DFT results

hexagonal C2SeSnV4 (P-6m2) by RPA@r²SCAN → heat of formation -0.52 eV/atom
orthorhombic Al4Co5IrTiW (Pmmm) by r2SCAN (remark: doubtful: it includes the strain energy of another functional's geometry) → heat of formation -0.43 eV/atom